Simulation summary

MoSi2-type Ti2Pd (space group I4/mmm), +1.5% shear strain between [100] and [001] by EAM (force field) => total energy per atom referenced to zero strain 0.958 meV atom⁻¹, stress in shear 1.190 GPa
Ta5Pd2 (space group I4/mmm), +2.4% uniaxial strain along [100] by PBEsol (remark: doubtful) => total energy per atom referenced to zero strain 4.532 meV atom⁻¹
tetragonal Zr3GeO8 (space group I-42m), -0.8% uniaxial strain along [001] by r2SCAN => total energy per atom referenced to zero strain 0.750 meV atom⁻¹, uniaxial stress (+ tensile, − compressive) -2.420 GPa
monoclinic Co2Cu5Ni5 (space group C2/m), +1.5% biaxial strain in the (001) plane, other dimensions held by EAM (force field) => total energy per atom referenced to zero strain 4.976 meV atom⁻¹, mean in-plane stress σ∥ (positive = tensile) 4.347 GPa